[r2SCAN] NaPrRuH₆ (F4̄3m, cubic): E_form = -0.57 eV per atom